Computed values

r2SCAN0 gives Bi₄O₃(BO₃)₂ in P2₁/c, monoclinic an electronic part of the relative permittivity (εel) of 4.48.
PBEsol predicts that ZrTe3O8 in Ia-3 has an electronic part of the relative permittivity (εel) of 4.94.